Computed values

titanium gallium carbide Ti8GaC4 [I4/m, #87], tellurium interstitial defect; r²SCAN (remark: with one Ga atom pushed out of its site); volume change on inserting one Te atom: 26.2 Å3